Computed values

| crystal | space group | system | theory | remark | result |
|---|---|---|---|---|---|
| CoSi2(111) (bare, Si-Co-Si termination) | - | surface Si atom (bonded to 3 Co and 2 Si, and to Cl of the adsorbate; level with the adsorbate-free surface's top heavy atom; one of 2 alike) beside intact adsorbed MoCl5, adsorption density 0.91 nm⁻² | r2SCAN on r2SCAN+rVV10 geometries | at best metastable, as a reacted form is lower | Bader charge of Si (ground state) 0.71 e; Bader charge of Si (with the core hole, counting its charge) -0.19 e; range of the initial-state Si 2p3/2 shifts over the like atoms (highest less lowest) 0.21 eV |
| rhombohedral LaAlO3 | R-3c | Co on Al's site, net spin 3 μB at charge -1 and 2 μB at charge -2 | DD-r2SCAN | - | mass-weighted displacement ΔQ between the charge states (-1/-2) 2.21 amu^½ Å; largest displacement of an atom between the charge states (-1/-2) 0.08 Å |
| α-Al2O3 | - | (C_{Al} + V_{O}) complex, total spin moment of 1 μB in the 0 charge state and 2 μB in the -1 charge state | HISS | it has rearranged away from the named sites; one charge is never the lowest (negative U); the same atoms are lower as another defect; the carrier changes its orbital on the way; one vibration describes it poorly; such barriers missed their lab check, and real ones can be far lower | Marcus capture barrier (electron capture at charge 0) 0.13 eV |
| Ga2O3 in the amorphous phase | - | O atom (neighbours Ga at 1.82 Å (which has 4 O), Ga at 1.87 Å (4 O), Ga at 2.11 Å (6 O)), pristine structure from quench run 5 | HSE06 ΔSCF on r2SCAN geometries | not checked against measurements; a learned potential made the glass | core-level O 1s binding-energy shift (relative to its element's mean in the defect-free film) 0.21 eV |
| gas-phase abstraction Ru(C2H5)Cp(CO)2 + O → Ru(C2H4)Cp(CO)2 + OH | - | - | ωB97X-D3(BJ) | - | Hirshfeld charge on the Ru in the first product 0.32 e; O-H distance (new bond in the second product) 0.98 Å; O-H Mayer bond order (new bond in the second product) 0.99; Hirshfeld charge on the O in the second product -0.17 e |
| amorphous In-Zn oxide (In:Zn = 2:1) | - | O atom (bonded to 2 In and 2 Zn; 2.92 Å from the defect) at an O vacancy (charge 0; the missing O was bonded to 1 In and 2 Zn; nearest metals Zn at 1.7 Å, In at 1.8 Å, Zn at 2.4 Å, In at 3.5 Å and In at 3.5 Å) | r²SCAN | not checked against measurements; a learned potential made the glass; includes a lasting rearrangement of the glass; with the core hole its sign may differ | initial-state O 1s binding-energy shift (relative to its element's mean in the defect-free film) 0.33 eV; initial-state O 1s binding-energy shift (relative to the same atom without the defect) 0.38 eV |
| HfO2/SiO2 bilayer on (110) silicon | - | Si atom (bonded to 3 O at 1.63 to 1.71 Å; 1.5 Å from the defect's centre; 1.1 Å into the amorphous SiO2 from the SiO2/HfO2 interface nearest the channel's upper face) at an O vacancy (charge 0; 0.6 Å into the amorphous SiO2 from the SiO2/HfO2 interface nearest the channel's upper face) in a stack | PBEsol ΔSCF on HSE06 geometries | atoms' shifts narrowly missed their lab check; one small model of the interface; the frozen core made Si's shifts 12% too large in test molecules | core-level Si 2p binding-energy shift (relative to the same atom without the defect) -1.35 eV; initial-state part of the Si 2p shift (relative to the same atom without the defect) -0.76 eV; final-state (screening) part of the Si 2p shift (relative to the same atom without the defect) -0.59 eV |
| the reaction Ir(cod)Cp(g) + 67/2 H2O2(g) → Ir(s) + 12 CO2(g) + CO(g) + 42 H2O(g) | - | cod: 1,5-cyclooctadiene | ωB97M(2) with measured sublimation enthalpies | the same calculation in ωB97M-V missed its lab check | reaction enthalpy at 298 K -109.87 eV |
| ferroelectric orthorhombic HfO2 | - | (Sr_{Hf} + H_{i}) complex, charge -3, C1 symmetry, atom: the defect's H, with 2 Hf, 4 O and 1 Sr as neighbours | r²SCAN | - | on-site force constant (stiffest axis, with all other atoms held) 8.04 eV/Å²; on-site force constant (middle axis, with all other atoms held) 5.99 eV/Å²; on-site force constant (softest axis, with all other atoms held) 4.62 eV/Å²; harmonic zero-point energy with H less that with D 69 meV |
| non-crystalline Ga-Zn oxide of metal composition Ga:Zn = 1:2 | - | O atom (bonded to 1 Ga and 2 Zn; 2.67 Å from the defect) at an O vacancy (charge +2; the missing O was bonded to 1 Ga and 2 Zn; nearest metals Zn at 2.3 Å, Zn at 2.6 Å, Ga at 2.9 Å, Zn at 3.1 Å and Zn at 3.1 Å) | r²SCAN | such values missed their lab check; a learned potential made the glass | quadrupole coupling C_Q of ¹⁷O -4.49 MHz; field-gradient asymmetry η 0.66 |
| gaseous SiBr2 | - | name: dibromosilylene | G0W0@ωB97X-D3(BJ)//ωB97X-D3(BJ) | not checked against measurements | binding energy of occupied level 8 (counted from the highest, with levels of like energy grouped) 24.1 eV; binding energy of occupied level 9 (counted from the highest, with levels of like energy grouped) 24.9 eV |
| TiSi2 | Fddd | C54, axes ordered b < a < c, [100] uniaxial compression, transverse and shear stresses relaxed | r²SCAN | not checked against measurements; in r2SCAN an instability sets in before the peak | ideal compressive strength (first peak of the true stress) 81.5 GPa; engineering compressive strain at the peak stress 14.8 %; ratio of the ideal strength to the Young's modulus 0.250 |
| oxygen vacancy (V_O) in amorphous indium gallium tin oxide with In:Ga:Sn = 1:1:1 | - | mean over 3 sites with 1 In + 1 Ga + 1 Sn around the O site, Fermi level at the conduction band minimum, against ½O2 | HSE06 | a learned potential made the glass; not checked against measurements | formation energy (charge +2) 2.14 eV |
| an adatom of Ge on free-standing monolayer 2H-MoSe2 | - | - | rev-vdW-DF2 | - | most stable charge with Fermi level in mid gap 0.00 e |
| (-111) surface of monoclinic ZrO2, originally clean, then F-substituted (O replaced by 2 F, 10.5 per nm²) | - | recoil ejection of ZrF from the surface, Zr at z_top − 4.33 Å (z_top = highest atom), ZrF kicked as one unit along the outward normal with its shared ligands, bonded to the surface via 3 Zr-O, 4 Zr-F and 1 F-Zr, A = 1.33 nm², T = 0 K | r2SCAN molecular dynamics | not checked against measurements | outward kinetic energy left to the ZrF2O once it has escaped (estimated after a recoil of 21.13 eV) 2.75 eV; outward kinetic energy left to the ZrF2O once it has escaped (estimated after a recoil of 23.82 eV) 5.86 eV; outward kinetic energy left to the ZrF2O once it has escaped (estimated after a recoil of 30.27 eV) 12.09 eV |
| orthorhombic Sb2Se3 | Pnma | Ag on Sb's site, on the 4c site with 6 Se neighbours at a mean 2.95 Å | r2SCAN+rVV10 | - | Bader charge of the Ag atom (defect charge +1) 0.44 e; Bader charge of the Ag atom (defect charge 0) 0.37 e; Bader charge of the Ag atom (defect charge -1) 0.39 e; Bader charge of the Ag atom (defect charge -2) 0.33 e |
| α-cristobalite SiO2(101) surface with 4.9 OCH3 groups per nm² | - | Al atom (in AlCl2; bonded to 2 Cl, and to 2 O of the surface) of reacted AlCl3 (split into AlCl2 (on O) and CH3Cl (with CH3 from the slab, with no bond to the surface)), adsorption density 0.61 nm⁻² | PBEsol ΔSCF on r2SCAN+rVV10 geometries | not checked against measurements; other products may be lower | core-level Al 2p3/2 binding-energy shift (relative to Al bonded to 3 Cl in gaseous AlCl3) -2.84 eV |
| zinc-blende GaAs | - | S_{As} center, most favourable atomic arrangement for each defect charge | HSE06 | - | relaxation volume (charge +1, Fermi level at the valence band top) -2.0 Å³; relaxation volume (charge +1, Fermi level at the conduction band bottom) 16.8 Å³; slope of the formation energy with tensile biaxial strain in the (001) plane (charge +1, Fermi level at the valence band top) 10 meV/%; slope of the formation energy with tensile strain under uniaxial stress along [110] (charge +1, Fermi level at the valence band top) 5 meV/% |
| Pca2₁ ZrO2 with 6.25% In on cation sites, compensated by vacancies on 1.56% of O sites | - | epitaxially strained to the (111) plane of the polar phase at -2% biaxial strain, in its own lowest-energy orientation, single Zr30In2O63 SQS | r²SCAN | not checked against measurements | energy relative to the polar Pca21 film 0.0 meV per formula unit |
| a-InGaZnO (In:Ga:Zn = 2:3:1) | - | In atom (with a share of the trapped electrons; neighbours O at 2.15, 2.20, 2.33 and 2.57 Å; nearest metal In at 2.88 Å; 3.06 Å from the defect) at interstitial H (charge -1; as a hydroxyl; nearest metals Ga at 2.4 Å, Ga at 2.8 Å, Zn at 2.8 Å, In at 2.9 Å and In at 3.1 Å) | HSE06 on r2SCAN geometries | such values missed their lab check, which had only other elements; a learned potential made the glass; it may ionize in a larger cell; metals trap two of the electrons, and in HSE06 such forms are almost never as stable as charge +1; includes a lasting rearrangement of the glass | quadrupole coupling C_Q of ¹¹⁵In 200 MHz; field-gradient asymmetry η 0.80 |
| ZrB2 | P6/mmm | F bound to the B vacancy, 3 Zr and 4 B around the fluorine atom | r²SCAN | - | Bader charge of F -0.84 e; Bader volume of F 7.9 Å³ |
| unsupported (-111) nanosheet comprising 6 cationic layers of m-ZrO2 (P21/c) | - | bare, defects per 44 Å²: 1 Mg on Zr and 1 V_O, dopant position: cation layer 2 (surface = 1) | r2SCAN+rVV10 | not checked against measurements; includes a move of the O vacancy to the surface | mean change on doping in the bond vectors of cation layer 1 (counted from the face near the dopants) 0.81 Å; mean change on doping in the bond vectors of cation layer 2 (counted from the face near the dopants) 0.34 Å; mean change on doping in the bond vectors of cation layer 3 (counted from the face near the dopants) 0.15 Å; mean change on doping in the bond vectors of cation layer 4 (counted from the face near the dopants) 0.08 Å; mean change on doping in the bond vectors of cation layer 5 (counted from the face near the dopants) 0.04 Å; mean change on doping in the bond vectors of cation layer 6 (counted from the face near the dopants) 0.03 Å |
| GeS2 glass | - | reaction S-S + H2O → S-OH + H-S of one molecule with one S-S bond, one 2.06 Å S–S bond picked for a low transition state, attacked S bonded to 1 S and 1 Ge, leaving S bonded to 1 S and 1 Ge at 100° to the bond | r2SCAN+rVV10 | a learned potential made the glass; other bonds change too; the highest of 2 saddles; rough, as the saddle's unstable mode wasn't resolved | zero-point correction to the transition-state energy (relative to the free gas and the empty glass) 0.04 eV |
| InGaZnO4 (R3m) with Ce on 11.1% of the Zn sites (1.4×10²¹ cm⁻³) | - | crystal with Ga and Zn in separate layers, periodic array of neutral dopants, at the undoped r2SCAN lattice, no spin-orbit coupling | LAK on r2SCAN geometries | not checked against measurements | band velocity relative to the undoped band's (corrected for the array's band folding, at the Fermi surface) 0.97; spectral weight kept by the unfolded band (at the Fermi surface) 93 %; share of the band on Ce (at the Fermi surface) 3.2 %; share of the band on the replaced atom before doping (at the Fermi surface) 0.9 % |